DFT results

crystal	symmetry	system	functional	volume [Å³/atom]
TaNbN2	P-6	(0001) biaxial strain, ε = -0.8%	PBE	11